Computed values

Compound & Symmetry & Functional & Density of electronic states g(E) within roughly 0.2 eV on either side of the Fermi level [states/eV per atom] & Voigt–Reuss–Hill shear modulus [GPa] & Young's modulus (Voigt–Reuss–Hill average) [GPa] & C$_{11}$ [GPa] & C$_{12}$ [GPa] & C$_{13}$ [GPa] \\
\hline
BaScAl & P4/nmm & PBEsol & 0.832 & 15.32 & 39.32 & 55.53 & 11.58 & 23.81 \\